Computed values

At the DFT (PBEsol) level, ordered NpAs0.5P0.5 [P4/mmm] shows a magnetic moment of 1.9 μB/atom.
According to hybrid DFT (HSE06), Ba3Be3AsP2H3 [R3] has a crystallographic density Dx of 4.577 g/cm³, a mean nearest-neighbour distance of 1.928 Å, a unit-cell edge length a of 6.993 Å, a unit-cell edge length c of 14.88 Å, a mean bond length at the P site for 3-fold coordination of 2.329 Å and a mean bond length at the As site for 3-fold coordination of 2.436 Å.
According to DFT (r2SCAN), the (11-20) face of Sc3HfPd4 [R-3m] (slab thickness = 4.6 Å) has a surface energy per unit area of 1.3 J/m^2.
According to DFT (r2SCAN), Pt3Ag [P-6m2] has an average DOS within approximately ±0.4 eV of the Fermi level of 1.032 states/eV per atom.
At the HSEsol level, MoSTe [P63mc] shows a calculated maximum gap around the Fermi energy of 0.891 eV and a calculated electronic gap between occupied and empty levels of 0.891 eV.
At the HISS level, a 2D sheet of ordered PtS0.5Se0.75Te0.75 [Cm] (1 monolayer) shows a calculated band gap of 0.8 eV.
At the PBEsol+SOC level, VH4O2ICl [Cm] (remark: not the ground state; doubtful) shows a directionally averaged hole effective mass (harmonic mean) of 3.490 m_0.
At the PET-OMat-S (machine-learned potential) level, a neutral Al vacancy (site 2 of 3) in GaAlAs2 [P1] (24-atom cell, from the pure elements) shows a formation energy of 3.6 eV.